Simulation summary

Calculations on rutile-type chromium(IV) oxide with GGA-PBEsol yield a density of states within about 0.2 eV of the Fermi level of 0.255 states/eV per atom, a spin polarisation near the Fermi level of 99.99 % and a largest spin moment on one atom of 2.064 μB.